Computed values

With r2SCAN+rVV10, we obtain for a Cl atom (in a molecule with no bond to the surface; bonded to 2 F) of intact adsorbed ClF3 on Ir(111) with one fcc-bound O atom per four top-layer Ir atoms (2×2 periodicity) (areal coverage of 0.98 per square nanometer) (remark: partly dissociated, with a bond stretched by over 18%; at best metastable, as a reacted form is lower) a distance from Cl to its nearest bonded F neighbour of 1.66 Å, a longest Cl–F bond length of 1.69 Å and a height relative to the topmost heavy atom of the surface before adsorption of 1.9 Å.